crystal & symmetry & method & result \\
\hline
GaZn2AgO4 & #121 & Boltzmann equation in r²SCAN & Wigner coherence term as a fraction of the total lattice thermal conductivity at room temperature (r2SCAN, Boltzmann transport) 5.65 %; κL,max/κL,min at room temperature (r2SCAN, BTE) 1.02; 300 K lattice thermal conductivity (LTC) in the lowest-κ direction from r2SCAN Boltzmann transport calculations 3.78 W m⁻¹ K⁻¹; mean fractional phonon linewidth ⟨Γ/ω⟩ at room temperature from r²SCAN 2.6 %; r2SCAN direction-averaged lattice thermal conductivity κL at room temperature 3.83 W m⁻¹ K⁻¹ \\
Al2MgSiN4 & #62 & Boltzmann equation in r²SCAN+rVV10 & Wigner coherence term as a fraction of the total lattice thermal conductivity at room temperature (r2SCAN, Boltzmann transport) 1.49 %; κL,max/κL,min at room temperature (r2SCAN, BTE) 1.22; lowest directional κL at room temperature (r2SCAN+vdW) 43.9 W m⁻¹ K⁻¹; mean phonon Γ/ω at room temperature (r2SCAN BTE) 0.57 %; direction-averaged lattice contribution to the thermal conductivity at room temperature from Boltzmann transport theory at the r2SCAN level 49.18 W m⁻¹ K⁻¹ \\
SnGe2O6 & Pbcn & Boltzmann equation in r²SCAN & Wigner coherence term as a fraction of the total lattice thermal conductivity at room temperature (r2SCAN, Boltzmann transport) 4.09 %; κL,max/κL,min at room temperature (r2SCAN, BTE) 1.22; lattice thermal conductivity along the least conductive direction at room temperature (r2SCAN) 14.2 W m⁻¹ K⁻¹; mean phonon Γ/ω at room temperature (r2SCAN BTE) 0.95 %; direction-averaged lattice contribution to the thermal conductivity at room temperature from Boltzmann transport theory at the r2SCAN level 16.18 W m⁻¹ K⁻¹ \\
IrRhNdLaO6 & #4 & Boltzmann equation in r²SCAN & Wigner coherence term as a fraction of the total lattice thermal conductivity at room temperature (r2SCAN, Boltzmann transport) 5.85 %; κL,max/κL,min at room temperature (r2SCAN, BTE) 1.16; 300 K lattice thermal conductivity (LTC) in the lowest-κ direction from r2SCAN Boltzmann transport calculations 5.49 W m⁻¹ K⁻¹; mean phonon Γ/ω at room temperature (r2SCAN BTE) 2.00 %; r2SCAN direction-averaged lattice thermal conductivity κL at room temperature 5.8 W m⁻¹ K⁻¹ \\